Relaxed structures from a DFT study of the reaction O-H* + Ge(OEt)4 → O-Ge(OEt)3* + EtOH (first ligand exchange) on hydroxylated α-Al2O3(0001), with 15.3 bridging OH per nm²

They can include metastable forms, forms that only their symmetry keeps from distorting, and reference structures, such as a clean host or a free molecule. Many lattices were held, and may come from another functional. Learned potentials proposed many of the starting structures, and made any amorphous part.

A slab (49 Al, 6 C, 1 Ge, 35 H and 87 O atoms), relaxed in r2SCAN+rVV10 with the first 35 atoms held:
178
Lattice="12.5758 0 0 -6.2879 10.891 0 0 0 27.5" pbc="T T F"
Al 0.001 0 6
Al 8.085 1.556 6
Al 3.594 3.112 6
Al -0.897 4.668 6
Al 7.187 6.224 6
Al 2.696 7.78 6
Al -1.796 9.335 6
O 11.002 0.59 6.137
O 1.299 1.069 6.137
O 3.871 1.453 6.137
O 6.511 2.146 6.137
O 9.383 2.625 6.137
O -0.621 3.009 6.137
O 2.019 3.702 6.137
O 4.892 4.181 6.137
O 7.464 4.565 6.137
O -2.472 5.258 6.137
O 0.401 5.737 6.137
O 2.972 6.121 6.137
O 5.612 6.814 6.137
O -4.091 7.293 6.137
O -1.519 7.677 6.137
O 1.121 8.369 6.137
O 3.994 8.848 6.137
O 6.565 9.233 6.137
O -3.37 9.925 6.137
O -0.498 10.404 6.137
O 2.074 10.789 6.137
Al 5.391 1.038 7.002
Al 0.899 2.594 7.002
Al 8.984 4.149 7.002
Al 4.492 5.705 7.002
Al 0.001 7.261 7.002
Al -4.491 8.817 7.002
Al 3.594 10.373 7.002
Al 2.696 0.519 7.279
Al 10.78 2.075 7.279
Al 6.289 3.631 7.28
Al 1.798 5.187 7.279
Al -2.694 6.742 7.279
Al 5.391 8.299 7.279
Al 0.899 9.855 7.278
O 4.276 0.066 8.279
O 6.788 0.559 8.278
O 9.599 0.932 8.28
O -0.214 1.623 8.28
O 2.297 2.115 8.277
O 5.108 2.487 8.278
O 7.87 3.177 8.281
O 10.38 3.67 8.275
O 0.617 4.045 8.279
O 3.377 4.735 8.282
O 5.889 5.226 8.275
O 8.7 5.599 8.277
O -1.112 6.288 8.279
O 1.398 6.782 8.274
O 4.205 7.153 8.28
O 6.97 7.847 8.277
O -3.094 8.339 8.275
O -0.282 8.711 8.277
O 2.479 9.404 8.275
O 4.992 9.896 8.277
O -4.773 10.268 8.278
Al 3.596 3.109 9.149
Al -0.897 4.665 9.148
Al 7.185 6.222 9.147
Al 2.692 7.782 9.142
Al 0.003 0 9.152
Al 8.087 1.554 9.154
Al -1.795 9.333 9.15
Al 5.391 1.035 9.608
Al 0.897 2.595 9.608
Al 8.98 4.148 9.606
Al 4.485 5.707 9.611
Al 0 7.263 9.607
Al -4.493 8.82 9.606
Al 3.593 10.376 9.608
O -1.528 7.896 10.45
O 8.363 0.119 10.465
O 11.189 0.479 10.469
O 1.114 0.967 10.465
O 3.873 1.677 10.461
O 6.698 2.031 10.466
O 9.197 2.52 10.467
O -0.625 3.235 10.454
O 2.208 3.585 10.467
O 4.708 4.075 10.463
O 7.464 4.788 10.46
O -2.286 5.144 10.461
O 0.221 5.64 10.472
O 2.953 6.339 10.471
O 5.801 6.701 10.457
O 8.296 7.187 10.457
O 1.314 8.259 10.457
O 3.812 8.743 10.452
O 6.567 9.46 10.461
O -3.186 9.813 10.465
O -0.686 10.294 10.461
Al 2.699 0.519 11.383
Al 10.782 2.077 11.386
Al 6.295 3.627 11.384
Al 1.799 5.17 11.403
Al -2.703 6.739 11.37
Al 5.399 8.299 11.388
Al 0.898 9.849 11.389
Al 12.556 0.022 11.723
Al 8.066 1.57 11.725
Al 3.58 3.13 11.715
Al -0.914 4.689 11.713
Al 7.162 6.243 11.714
Al 2.7 7.803 11.694
Al -1.818 9.355 11.72
O 0.624 4.225 12.55
H -0.607 6.889 12.542
O 4.239 7.326 12.518
O -0.275 8.877 12.532
O 6.934 0.439 12.597
H 4.836 0.586 12.645
O 9.61 1.103 12.571
O -0.417 1.551 12.624
O 2.461 2.002 12.618
H 0.334 2.171 12.626
O 5.118 2.657 12.567
O 7.664 3.096 12.627
O -2.035 3.564 12.613
H 8.418 3.711 12.649
O 3.184 4.66 12.617
O 6.042 5.11 12.604
H 3.932 5.285 12.62
O 8.706 5.766 12.56
O -1.315 6.225 12.61
O 6.778 7.768 12.62
O -2.944 8.219 12.601
H 7.538 8.376 12.636
O 2.271 9.302 12.628
O 5.148 9.78 12.61
O -4.764 10.442 12.566
O -2.219 10.877 12.624
O 1.586 6.704 12.673
H 3.025 9.918 12.679
H 7.264 0.137 13.447
H 2.893 1.688 13.418
H -1.62 3.275 13.432
H 6.439 4.832 13.434
H -2.55 7.933 13.43
H 5.545 9.445 13.419
H 9.769 1.372 13.476
H 5.288 2.93 13.469
H 0.759 4.433 13.487
H 8.862 6.049 13.462
H 4.315 7.449 13.47
H -0.054 8.872 13.472
H -4.605 10.711 13.472
Ge 1.625 6.735 14.4
H 1.118 2.524 14.99
H 2.971 4.198 14.962
O 0.441 7.897 15.044
O 1.135 5.165 15.084
O 3.204 7.187 15.064
H -1.14 6.538 15.167
H 4.055 9.727 15.274
H -1.496 8.236 15.541
H 2.299 9.733 15.477
C 2.134 4.299 15.661
C -0.762 7.431 15.679
C 1.485 2.96 15.923
C 3.242 9.459 15.954
C 3.262 7.976 16.261
H 2.212 2.271 16.367
H 0.644 3.062 16.614
H 2.505 4.747 16.592
H 4.196 7.692 16.758
H 2.435 7.715 16.934
H 3.354 10.035 16.878
C -0.546 7.168 17.152
H 0.162 6.346 17.293
H -1.49 6.889 17.63
H -0.158 8.06 17.651

A slab (49 Al, 6 C, 1 Ge, 35 H and 87 O atoms), relaxed in r2SCAN+rVV10 with the first 35 atoms held:
178
Lattice="12.5758 0 0 -6.2879 10.891 0 0 0 27.5" pbc="T T F"
Al 0.001 0 6
Al 8.085 1.556 6
Al 3.594 3.112 6
Al -0.897 4.668 6
Al 7.187 6.224 6
Al 2.696 7.78 6
Al -1.796 9.335 6
O 11.002 0.59 6.137
O 1.299 1.069 6.137
O 3.871 1.453 6.137
O 6.511 2.146 6.137
O 9.383 2.625 6.137
O -0.621 3.009 6.137
O 2.019 3.702 6.137
O 4.892 4.181 6.137
O 7.464 4.565 6.137
O -2.472 5.258 6.137
O 0.401 5.737 6.137
O 2.972 6.121 6.137
O 5.612 6.814 6.137
O -4.091 7.293 6.137
O -1.519 7.677 6.137
O 1.121 8.369 6.137
O 3.994 8.848 6.137
O 6.565 9.233 6.137
O -3.37 9.925 6.137
O -0.498 10.404 6.137
O 2.074 10.788 6.137
Al 5.39 1.038 7.002
Al 0.899 2.594 7.002
Al 8.984 4.149 7.002
Al 4.492 5.705 7.002
Al 0.001 7.261 7.002
Al -4.49 8.817 7.002
Al 3.594 10.373 7.002
Al 2.696 0.519 7.279
Al 10.78 2.075 7.279
Al 6.289 3.631 7.28
Al 1.797 5.187 7.279
Al -2.694 6.743 7.28
Al 5.391 8.299 7.28
Al 0.898 9.855 7.279
O 4.276 0.066 8.28
O 6.788 0.559 8.279
O 9.599 0.933 8.28
O -0.214 1.623 8.279
O 2.297 2.114 8.275
O 5.109 2.487 8.278
O 7.869 3.178 8.281
O 10.38 3.671 8.276
O 0.617 4.045 8.279
O 3.378 4.735 8.282
O 5.889 5.227 8.277
O 8.7 5.599 8.278
O -1.112 6.288 8.279
O 1.398 6.782 8.275
O 4.206 7.153 8.281
O 6.969 7.847 8.28
O -3.095 8.339 8.276
O -0.282 8.711 8.277
O 2.479 9.404 8.275
O 4.992 9.896 8.276
O -4.774 10.267 8.279
Al 3.596 3.109 9.149
Al -0.897 4.665 9.149
Al 7.186 6.223 9.149
Al 2.692 7.783 9.141
Al 0.002 0 9.152
Al 8.087 1.554 9.154
Al -1.796 9.332 9.152
Al 5.39 1.034 9.61
Al 0.898 2.594 9.607
Al 8.981 4.149 9.607
Al 4.487 5.706 9.61
Al -0.002 7.264 9.607
Al -4.493 8.82 9.608
Al 3.593 10.375 9.608
O 3.811 8.742 10.45
O 8.363 0.12 10.465
O 11.188 0.479 10.466
O 1.113 0.965 10.465
O 3.873 1.677 10.462
O 6.698 2.032 10.467
O 9.197 2.521 10.467
O -0.625 3.234 10.453
O 2.213 3.586 10.457
O 4.709 4.077 10.464
O 7.464 4.789 10.462
O -2.286 5.143 10.465
O 0.219 5.638 10.471
O 2.954 6.34 10.471
O 5.798 6.7 10.463
O 8.295 7.188 10.461
O -1.528 7.896 10.451
O 1.313 8.259 10.456
O 6.565 9.459 10.462
O -3.186 9.812 10.467
O -0.685 10.294 10.463
Al 2.699 0.518 11.387
Al 10.783 2.077 11.383
Al 6.294 3.627 11.383
Al 1.799 5.169 11.39
Al -2.701 6.74 11.374
Al 5.396 8.3 11.391
Al 0.898 9.85 11.393
Al 12.556 0.02 11.723
Al 8.066 1.57 11.725
Al 3.579 3.13 11.715
Al -0.909 4.688 11.717
Al 7.163 6.243 11.715
Al 2.691 7.801 11.692
Al -1.815 9.356 11.724
O 0.637 4.216 12.534
O 4.23 7.329 12.527
O -0.271 8.88 12.533
O 6.94 0.44 12.601
O 9.612 1.106 12.569
O -0.416 1.55 12.623
O 2.447 2.008 12.605
H 0.344 2.161 12.619
O 5.117 2.658 12.566
O 7.665 3.097 12.628
O -2.033 3.564 12.614
H 8.421 3.711 12.649
O 3.18 4.663 12.615
O 6.048 5.107 12.615
H 3.926 5.29 12.603
O 8.706 5.769 12.567
O -1.315 6.222 12.612
H -0.604 6.885 12.555
O 6.773 7.767 12.623
O -2.938 8.218 12.608
H 7.529 8.381 12.643
O 2.282 9.306 12.623
O 5.139 9.783 12.602
O -4.765 10.438 12.565
O -2.223 10.878 12.625
H 4.829 0.592 12.65
O 1.572 6.7 12.668
H 3.039 9.919 12.656
H 7.284 0.127 13.442
H 2.835 1.73 13.44
H -1.625 3.261 13.431
H 6.473 4.806 13.423
H -2.53 7.941 13.434
H 5.493 9.48 13.443
H 9.768 1.375 13.475
H 5.287 2.922 13.471
H 0.874 4.338 13.465
H 8.855 6.074 13.463
H 4.276 7.506 13.472
H -0.05 8.852 13.473
H -4.594 10.689 13.473
Ge 1.652 6.67 14.396
H 4.024 5.104 14.906
H -0.928 5.306 14.858
H 5.878 6.787 14.894
O 0.538 7.916 14.997
H -0.261 2.879 15.127
O 1.136 5.109 15.084
O 3.232 7.023 15.117
H 2.109 10.03 15.441
H 0.403 10.535 15.545
C -0.199 4.985 15.613
C 4.032 5.934 15.623
C 5.436 6.45 15.838
C -0.405 3.536 15.992
C 1.203 9.983 16.052
H 6.067 5.655 16.249
C 0.791 8.542 16.261
H -1.417 3.386 16.379
H -0.31 5.636 16.489
H 5.437 7.285 16.544
H 3.593 5.573 16.561
H 0.308 3.231 16.762
H 1.573 8.001 16.809
H -0.135 8.48 16.845
H 1.397 10.473 17.011

A slab (49 Al, 6 C, 1 Ge, 35 H and 87 O atoms), relaxed in r2SCAN+rVV10 with the first 35 atoms held:
178
Lattice="12.5758 0 0 -6.2879 10.891 0 0 0 27.5" pbc="T T F"
Al 0.001 0 6
Al 8.085 1.556 6
Al 3.594 3.112 6
Al -0.897 4.668 6
Al 7.187 6.224 6
Al 2.696 7.78 6
Al -1.796 9.335 6
O 11.002 0.59 6.137
O 1.299 1.069 6.137
O 3.871 1.453 6.137
O 6.511 2.146 6.137
O 9.383 2.625 6.137
O -0.621 3.009 6.137
O 2.019 3.702 6.137
O 4.892 4.181 6.137
O 7.464 4.565 6.137
O -2.472 5.258 6.137
O 0.401 5.737 6.137
O 2.972 6.121 6.137
O 5.612 6.814 6.137
O -4.091 7.293 6.137
O -1.519 7.677 6.137
O 1.121 8.369 6.137
O 3.994 8.848 6.137
O 6.565 9.233 6.137
O -3.37 9.925 6.137
O -0.498 10.404 6.137
O 2.074 10.789 6.137
Al 5.391 1.038 7.002
Al 0.899 2.594 7.002
Al 8.984 4.149 7.002
Al 4.492 5.705 7.002
Al 0.001 7.261 7.002
Al -4.491 8.817 7.002
Al 3.594 10.373 7.002
Al 2.696 0.518 7.28
Al 10.78 2.074 7.28
Al 6.29 3.631 7.278
Al 1.798 5.187 7.279
Al -2.695 6.743 7.278
Al 5.39 8.299 7.281
Al 0.9 9.855 7.279
O 4.277 0.067 8.279
O 6.788 0.56 8.277
O 9.6 0.932 8.277
O -0.215 1.624 8.282
O 2.295 2.119 8.286
O 5.109 2.487 8.277
O 7.87 3.177 8.278
O 10.382 3.67 8.277
O 0.618 4.042 8.283
O 3.374 4.73 8.279
O 5.885 5.222 8.277
O 8.698 5.599 8.274
O -1.114 6.29 8.276
O 1.399 6.78 8.277
O 4.203 7.151 8.278
O 6.972 7.847 8.275
O -3.092 8.339 8.274
O -0.282 8.711 8.276
O 2.48 9.402 8.276
O 4.992 9.895 8.277
O -4.773 10.268 8.278
Al 3.6 3.112 9.143
Al -0.897 4.668 9.143
Al 7.183 6.223 9.146
Al -1.794 9.333 9.148
Al 8.088 1.554 9.152
Al 2.694 7.78 9.153
Al -6.286 10.89 9.156
Al 5.393 1.036 9.608
Al 0.897 2.593 9.614
Al 8.975 4.149 9.605
Al 4.488 5.704 9.61
Al 0.003 7.264 9.605
Al -4.494 8.819 9.606
Al 3.592 10.369 9.608
O 5.801 6.71 10.446
O 8.363 0.124 10.46
O 11.185 0.476 10.469
O 1.109 0.96 10.466
O 3.864 1.672 10.454
O 6.694 2.037 10.465
O 9.196 2.522 10.463
O -0.618 3.232 10.473
O 2.194 3.603 10.505
O 4.686 4.067 10.465
O 7.46 4.79 10.455
O -2.291 5.145 10.457
O 0.204 5.628 10.457
O 2.966 6.314 10.474
O 8.307 7.186 10.452
O -1.515 7.901 10.458
O 1.314 8.253 10.456
O 3.806 8.735 10.453
O 6.564 9.458 10.459
O -3.181 9.809 10.461
O -0.678 10.297 10.462
Al 2.692 0.502 11.387
Al 10.777 2.066 11.386
Al 6.286 3.642 11.392
Al 1.766 5.195 11.398
Al -2.691 6.746 11.377
Al 5.392 8.295 11.397
Al 0.915 9.844 11.381
Al 12.548 0.003 11.731
Al 8.058 1.583 11.719
Al 3.583 3.098 11.697
Al -0.944 4.683 11.7
Al 7.186 6.252 11.708
Al 2.707 7.779 11.723
Al -1.808 9.356 11.714
O 6.01 5.154 12.523
O 6.95 0.434 12.611
O 9.6 1.108 12.57
O -0.419 1.537 12.628
O 2.434 1.979 12.575
H 0.354 2.128 12.619
O 5.117 2.651 12.566
O 7.645 3.101 12.626
O -2.046 3.549 12.611
O 0.578 4.277 12.647
O 8.719 5.761 12.552
O -1.319 6.214 12.614
H 4.503 6.425 12.589
O 1.55 6.667 12.57
H -0.572 6.841 12.611
O 4.239 7.36 12.603
O 6.788 7.77 12.606
O -2.936 8.223 12.598
H 7.535 8.393 12.627
O -0.269 8.877 12.569
O 2.287 9.309 12.611
O 5.118 9.771 12.588
H 3.055 9.909 12.643
O -4.768 10.421 12.56
O -2.22 10.868 12.622
H 4.811 0.605 12.657
H 8.379 3.738 12.668
O 3.185 4.585 12.716
H 7.374 0.145 13.425
H -1.612 3.264 13.42
H 0.53 4.816 13.443
H -2.543 7.93 13.424
H 5.391 9.397 13.43
H 9.756 1.402 13.468
H 2.751 1.759 13.458
H 5.354 2.891 13.466
H 6.045 4.978 13.47
H 8.864 6.015 13.464
H 1.779 6.524 13.502
H -0.129 9.18 13.467
H -4.58 10.645 13.471
Ge 3.248 4.49 14.438
H 0.719 2.729 14.634
O 4.953 4.533 14.925
H 1.983 8.504 14.858
O 2.318 5.845 15.111
O 2.694 3.005 15.222
H 3.96 7.12 15.323
H 7.252 3.409 15.429
C 1.308 2.813 15.553
H 1.566 0.689 15.793
C 3.015 6.89 15.83
C 2.125 8.108 15.868
H 7.298 5.081 16.014
H 0.944 3.677 16.125
C 5.384 4.118 16.231
C 6.895 4.084 16.214
H 1.156 7.86 16.31
C 1.198 1.546 16.366
H 4.964 3.133 16.463
H 2.592 8.887 16.479
H 0.154 1.357 16.627
H 3.233 6.528 16.843
H 5.017 4.829 16.983
H 7.28 3.742 17.179
H 1.784 1.618 17.285
